DFT results

With HSE06 hybrid DFT, we obtain for the Ag_Cu defect in Cu2 Hg1 S2 Si1 Te2 in No. 5 (substituted fraction x = 1/8) a calculated widest band gap in the vicinity of the Fermi level of 1.086 eV and a calculated energy gap between occupied and unoccupied states of 1.086 eV.